First-principles data

## polar orthorhombic (Pca21) HfO2 with Sc on 6.25% of the cation sites and compensating vacancies on 1.56% of the O sites, (111) film at -3% biaxial strain, one quasi-random Hf30Sc2O63 cell, single domain, axis 1 the long one and 3 along the polarization as counted from fluorite
r²SCAN+rVV10 results
remark: not checked against measurements
stiffness matrix element C11: 457 GPa
stiffness matrix element C22: 427 GPa
stiffness matrix element C33: 414 GPa
stiffness matrix element C23: 150 GPa
stiffness matrix element C13: 156 GPa
stiffness matrix element C12: 200 GPa

## β-Si3N4(0001) with 6.0 F and 6.0 NH per nm², O atom (in C4H12HfO4; bonded to C and Hf, and to Si of the surface) of reacted Hf(OMe)4 (turned into C4H12FHfO4 (with F from the slab, on Si)), adsorption density 0.67 nm⁻²
r²SCAN on r²SCAN+rVV10 geometries results
remark: other products may be lower
ground-state Bader charge of O: -1.39 e
atoms-in-molecules (AIM) charge on O with the core vacancy present and its charge counted: -0.81 e
number of electrons gained by the adsorbate on core-hole formation from Bader analysis, which overestimates the charge transfer: 0.17

## the reaction H2* + O* → OH* + H* on Ru(10-15) precovered with 8.9 O per nm², 1.35 nm² cell
rev-vdW-DF2 results
remark: the layer rearranges into a higher form than its reference, and a lower one may exist; the search may have missed a lower arrangement of the layer
stretched H–H distance of the dissociating bond in the transition state: 1.05 Å
forming H-O bond distance at the TS: 1.26 Å
transition-state imaginary-mode wavenumber with immobile slab atoms, sign dropped: 1230 1/cm
transition-state net Bader charge of the adsorbate: -0.73 e
zero-point vibrational energy correction to the forward reaction barrier: -0.06 eV

## the gas-phase dissociative ionization e⁻ + Fe(CO)3(OH2) → Fe(CO)3 + H2O⁺ + 2 e⁻
ωB97M-V//ωB97X-D3(BJ) results
remark: not checked against measurements
reaction threshold energy from thermochemistry at 0 K: 13.23 eV

## IGZO (space group No. 10), substitutional iron impurity at the gallium site (Fe$_{\mathrm{Ga}}$), Ga and Zn ordered in rows, charge +1, spin 2, about Cs symmetry, nucleus: Fe with 5 O at 1.81 to 1.98 Å, part of the defect and with the most spin
r²SCAN on HSE06 geometries results
remark: transition-metal guests' couplings missed their lab check; the orbital term is left out, and may be large
⁵⁷Fe isotropic HFC constant: -13.7 MHz
axial component T of the ⁵⁷Fe hyperfine tensor (A∥ = a$_{iso}$ + 2T): -3.74 MHz

## a-InGaZnO (In:Ga:Zn = 1:1:4), O atom (bonded to 1 Ga and 3 Zn; 2.83 Å from the defect) at an O vacancy (charge +2; the missing O was bonded to 1 In and 3 Zn; nearest metals Zn at 1.9 Å, Zn at 2.1 Å, In at 2.2 Å, Zn at 2.5 Å and Zn at 3.6 Å)
r2SCAN meta-GGA results
remark: not checked against measurements; a learned potential made the glass; without the cell's charged background, about 0.2 eV higher per unit of positive charge; with the core hole its sign may differ
initial-state O 1s binding energy relative to the average for oxygen in the defect-free film: 0.56 eV
defect-induced initial-state shift in the O 1s binding energy of the same atom: 0.47 eV

## clean RuAl(110), reacted InMe3 (split into CH3In (on Al and Ru) and 2 × CH3 (on Al and Ru)), adsorption density 1.00 nm⁻²
r²SCAN on r²SCAN+rVV10 geometries results
remark: other products may be lower
surface work function in the presence of the adsorbate: 3.98 eV

## amorphous Al$_{2}$O$_{3}$ with a surface OH density of 7.2 nm⁻², surface Al atom (bonded to 5 O, and to O of the adsorbate; 1.9 Å below the adsorbate-free surface's top heavy atom) beside intact adsorbed acetic acid, adsorption density 0.90 nm⁻²
PBEsol ΔSCF on r²SCAN+rVV10 geometries results
remark: one small patch, and a learned potential made the glass; the surface is metastable, as it has a lower form; its calibration, in a metal, may not carry over
binding energy E$_{b}$ of the aluminum 2p3/2 level with respect to the vacuum level of the surface without adsorbates (calibrated to one measured line): 79.60 eV

## B–O scission by HF(aq) + H$_{3}$O⁺(aq) in borosilicate glass modeled as the B(OH)F–OSi(OH)$_{3}$ cluster, 1 M pre-complexed etchant, +3 explicit H2O, associative route, alternative to the lowest route found
PBE0-D3(BJ)/SMD//B3LYP-D4 results
remark: this method missed its lab check; rough, as a constrained structure stands in for a saddle
Δ‡G at 25 °C (greatest increase from the reactants or any preceding local minimum): 48.0 kJ/mol

## reaction Al(N(CH3)2)2(EtCp)* → Al(N(CH3)2)(EtCp)* + N(CH3)2* on Al/Ni-terminated NiAl(110)
harmonic transition-state theory on rev-vdW-DF2 results
remark: this method missed its lab check on barriers
200 °C forward rate constant, log10(k/s⁻¹): 6.9
300 °C forward rate constant, log10(k/s⁻¹): 8.1
400 °C forward rate constant, log10(k/s⁻¹): 8.9
base-10 logarithm of the per-site reverse rate constant in s⁻¹ at 300 °C and unit coverages: 7.4
log10 of the reactive uptake coefficient per gas-surface collision at T = 300 °C: 0.0

## t-HfO$_{2}$:Ca (P42/nmc) with 3.12% Ca on the cation sublattice and 1.56% charge-compensating V_O on the O sublattice, epitaxially strained to the (001) plane of the polar phase at -1% biaxial strain, in its own lowest-energy orientation, single Hf$_{31}$CaO$_{63}$ SQS
r²SCAN+rVV10 results
volume per cation site: 32.72 Å3
in-plane film stress, averaged over the two in-plane directions (tensile > 0): -3.9 GPa

## H-terminated Ge(001)-(2×1) except at the reaction site, reaction SiH2Cl* + H* → SiH2* + HCl(g) (elimination from an adsorbed fragment; the group's Cl leaves with the other site's H) at neighbouring atoms of two dimers in one row (Ge-SiH2Cl and Ge-H), surface cell area 2.56 nm²
r²SCAN+rVV10 results
ZPVE correction to the barrier height, referenced to the path's starting point: -0.08 eV